Simulation summary

- CH4 on Si-terminated tetragonal MoSi2(112) with 6.5 CH3 nm⁻² preadsorbed, surface cell area 1.24 nm²: rev-vdW-DF2 (remark: the surface itself rearranges; the layer has a lower arrangement that the search missed; may include a further rebuilding of the surface) adsorbate C–H bond length 1.10 Å